First-principles data

## orthorhombic Eu$_{2}$Zn$_{4}$Si$_{3}$Ge (space group Amm2, No. 38)
BLYP+U+SOC results
remark: doubtful: it includes the strain energy of another functional's geometry
EuZn$_{2}$Si$_{2}$–EuZn$_{2}$Ge$_{2}$ mixing energy (I4/mmm endmembers as reference): 2.336 meV atom⁻¹